DFT-LDA predicts that La/Al co-substituted Sr3Ti2O7 (Ruddlesden-Popper phase, 2 La replacing Sr and 2 Al replacing Ti in 2 f.u.) (lowest arrangement found, stress-free, space group Cmcm, the ideal Ruddlesden-Popper cell's axes a ≤ b) (remark: the same calculation in r2SCAN+rVV10 missed its lab check) has a wavenumber of the soft transverse optical phonon polarised along a of 161 cm^-1, a soft-mode frequency ωs in the b direction of 161 cm^-1, a frequency of the soft mode polarized along c of 209 cm^-1, a soft-mode fraction of the ionic dielectric constant along a of 0.28, a fraction of the b-axis ionic permittivity due to the soft mode of 0.28 and a soft-mode fraction of the ionic dielectric constant along c of 0.49.
DFT (PBEsol) gives rutile-type TiO2 with 3 Ge substituted for Ti per 8 formula units (one quasi-random cell, stress-free, space group C2/m, the ideal rutile cell's axes a ≤ b) (remark: the same calculation in r2SCAN+rVV10 missed its lab check; undoped rutile TiO2 comes out much too soft) a wavenumber of the soft transverse optical phonon polarised along a of 121 cm^-1, a soft-mode frequency ωs in the b direction of 121 cm^-1, a frequency of the soft mode polarized along c of 209 cm^-1, a soft-mode fraction of the ionic dielectric constant along a of 0.26, a fraction of the b-axis ionic permittivity due to the soft mode of 0.26 and a soft-mode fraction of the ionic dielectric constant along c of 0.24.